Calculated properties

Compound  Space group  Method  Absorption cross section per particle volume (C_abs/V) for a small sphere immersed in water, 400 to 700 nm [μm²/μm³]  Absorption cross section per particle volume (C_abs/V) for a small sphere immersed in water, 700 to 1350 nm [μm²/μm³]
ordered Mg0.5Zn0.5Ni2  No. 216  DFT (r2SCAN)  21  4.7
SnPd2Y  No. 194  DFT (r2SCAN)  24  6.0